First-principles data

Crystal; Symmetry; System; expt.; Method; Result
BiSeI; Pnma, no. 62; Pb replacing Bi, on 1 of 8 sublattice sites; undoped BiSeI (Pnma): optical gap 1.28 eV (optical absorption); HSE06; "computed largest Eg near the Fermi energy 1.760 eV; computed electronic gap between occupied and empty levels 0.332 eV; net spin magnetisation per cell 0.997 μ_B; highest spin moment of any atom 0.155 μ_B"
9R-ZnS; R3m; (11-20) surface, 5.7 Å film; ZnS (phase not stated): ionisation energy 7.6 eV; HSE06; ionisation energy 6.86 eV
Sc6Al3InN10; Pm; -; -; PET-MAD-S 1.6 (machine-learned potential); "G_VRH 152.4 GPa; Hill Young's modulus EH 369.2 GPa; highest Γ-point phonon frequency of the simulation cell 761.6 cm^-1; Sc3In2N5–Sc3Al2N5 mixing energy (R-3m endmembers as reference) 26.33 meV/atom; Poisson's ratio νH in the Hill approximation 0.211; polycrystalline P-wave velocity 9.331 km/s"
Y4As2S3; P-6m2, no. 187; Cd replacing Y (6-fold site), on 1 of 12 sublattice sites; -; PBEsol; ΔE_sub 4.43 eV
Si2GeC; P1, no. 1; -; -; MS2; DOS near EF (about ±0.4 eV) 0.057 states/eV per atom
Si2GeN4; Imma, no. 74; -; -; HSE06@PBE; computed bandgap 3.15 eV
CoB; -; (010) film, about 11 Å thick, with Al for the outermost B; -; RPBE; workfunction 2.97 eV
Nb2W3Mo2; C2/m, no. 12; (001) facet, 14.0 Å thin film; -; PBEsol; DOS near EF (about ±0.2 eV) 0.706 states/eV per atom